Calculated properties

Ga3In5SSe7 in P1, No. 1 by r2SCAN+D3(BJ) → lattice constant a 3.894 Å, lattice parameter b 6.753 Å, cell length c 17.06 Å
CrSbSe in P213, No. 198, neutral antisite antimony on the selenium sublattice, periodic cell with 24 atoms by LDA (remark: doubtful: the moment doesn't fit the electron count, so bands are partly filled on this k-mesh) → total spin magnetic moment of the cell 24.11 Bohr magnetons, maximum spin magnetic moment on a single atom 3.432 Bohr magnetons
Cs2NH5 in Cm, neutral H vacancy (site 1 of 4), 32-atom cell by mBEEF → total spin magnetic moment of the cell 1 Bohr magnetons, maximum spin magnetic moment on a single atom 0.039 Bohr magnetons
Ti2NiAs in P21/m by PBEsol → V/N 14.5 Å^3/atom
NbMo2 in I4/mmm, (110) surface, 9.0 Å film by BLYP (remark: doubtful: it includes the strain energy of another functional's geometry) → E_surf 2.11 J/m²
FeCo4Ge in C2/m by SevenNet-l3i5 (machine-learned potential) → Voigt–Reuss–Hill shear modulus 57.99 GPa, aggregate Young's modulus Y (VRH) 158.2 GPa, ν_VRH 0.364, aggregate compressional wave velocity V_P 5.535 km s⁻¹, polycrystalline shear wave velocity 2.558 km s⁻¹, Debye temperature derived from elastic moduli 381.5 K
V3S4 in C2/m by r2SCAN (remark: doubtful: the run may have ended in a false, metastable or unconverged electronic or spin state) → mean density of states in a window of roughly ±0.4 eV centred on E_F 0.383 states/eV per atom, spin polarisation near the Fermi level 32.86 %, maximum spin magnetic moment on a single atom 1.951 Bohr magnetons
Ge2HfSi6Ti3 in C2, No. 5, aluminum substituting for germanium (10-fold site), substituted fraction x = 1/6 by r2SCAN → lattice constant a 4.909 Å, lattice parameter b 8.434 Å, cell length c 8.687 Å, mean distance between the dopant and its 10 nearest neighbours 2.733 Å, volumetric strain based on volume per atom 0.158 %
Cl3InMg in Pm-3m, No. 221, selenium substituting for chlorine, substituted fraction x = 1/24 by r2SCAN+rVV10 (remark: doubtful: the cell's symmetry or starting geometry may have kept it from a lower structure) → substitution energy 2.96 eV
ZnCN2 in I-42d by mBJ (remark: doubtful) → directionally averaged hole effective mass (harmonic mean) 1.931 m0
FrNa2Li2CuP2 in C2/m by r2SCAN (remark: doubtful: the cell and its end members may not have kept one structure) → FrNa2Cu3P2–FrNa2Li3P2 mixing energy (R-3m endmembers as reference) -14.47 meV atom⁻¹
RuCu3Al6 in P3m1, neutral Cu vacancy (site 3 of 3), 30-atom cell, from the pure elements by MS-PBEl (remark: doubtful: it includes the strain energy of another functional's geometry) → E_form 1.48 eV